At the vdW-DF-C09 level, ordered Zr0.5Ti0.5PdSi2 (space group Pm, monoclinic) shows a density of states within about 0.2 eV of the Fermi energy of 0.306 states/eV per atom.